Simulation summary

Ru3LaSi2 (space group #191), Zr atom occupying a La lattice site (Zr_{La}), 1/9 substitution; PBEsol (remark: doubtful: the cells may differ in a second way, such as a distortion that only some of them made, so their differences needn't come from the stated change); substitution energy E_sub 0.00 eV
SnFe3 (110) (space group #225), 6.3 Å slab; PBEsol; mean nearest-neighbor separation 2.520 Å; film thickness measured between the outermost atomic centers 4.761 Å; smallest interatomic separation 2.471 Å
Zn3Si2GeN6 (10-10) (space group #157), 4.7 Å slab; PBE; mean nearest-neighbor separation 1.778 Å; film thickness measured between the outermost atomic centers 3.437 Å; smallest interatomic separation 1.641 Å
rutile vanadium dioxide (100), 6.9 Å slab; vdW-DF-cx; calculated band gap Eg 0.00 eV; vs experiment: bulk VO2 (monoclinic): band gap = 0.6 eV (semiconducting phase, approximate value)
SnSi4C5 (space group #160), neutral vacancy on the Si sublattice (V_{Si}) (site 4 of 4), supercell size: 40 atoms, reference: pure elements; WC (remark: doubtful: it includes the strain energy of another functional's geometry); formation enthalpy 6.96 eV
Sr2BaNa3P3 (space group #38); MACE-MPA-0 (machine-learned potential); bulk modulus B 40 GPa
AlGa2P3 (space group #119); PBEsol; atomic volume 20.2 Å³/atom
AlScLa2O6 (11-20) (space group #148), 11.1 Å slab; r2SCAN (remark: doubtful: it includes the strain energy of another functional's geometry); surface energy 1.26 J m⁻²